compound	system	functional	remark	result
4H-silicon carbide	diffusion of the Ge<sub>Si</sub>-v<sub>Si</sub> complex, path: the lowest for long-range travel, charge 0	r2SCAN meta-GGA	a rival form or path lies close; the pair may not be bound; the supercell may bias an open shell's anisotropy; not checked against measurements	migration barrier at a hydrostatic volume change of -1.5% 4.905 eV; migration barrier at a hydrostatic volume change of +1.5% 4.459 eV; migration barrier at -2% biaxial strain in the (001) plane 5.311 eV; migration barrier at +2% biaxial strain in the (001) plane 4.297 eV; migration barrier at -1% strain under uniaxial stress along [100] in the most favourable orientation 4.830 eV; migration barrier at +1% strain under uniaxial stress along [100] in the most favourable orientation 4.593 eV
silicon	Li hopping between interstitial positions, path: the lowest for long-range travel, charge +1	r2SCAN meta-GGA	this method missed its lab check	migration barrier at a hydrostatic volume change of -1.5% 0.677 eV; migration barrier at a hydrostatic volume change of +1.5% 0.628 eV; migration barrier at -2% biaxial strain in the (001) plane in the most favourable orientation 0.692 eV; migration barrier at +2% biaxial strain in the (001) plane in the most favourable orientation 0.609 eV; migration barrier at -1% strain under uniaxial stress along [110] in the most favourable orientation 0.649 eV; migration barrier at +1% strain under uniaxial stress along [110] in the most favourable orientation 0.630 eV